Calculated properties

Within PBE0-D3(BJ) on r2SCAN+rVV10 geometries, one CO2 molecule in non-crystalline TiSi2O6 (remark: not checked against measurements; a learned potential made the glass; for the intact gas, which may also react with the glass; in some cells counted from a lower form of the glass) is found to have an incorporation energy at the lowest-energy site (relative to the isolated gas species, negative if bound, median of 5 supercells) of -0.47 eV.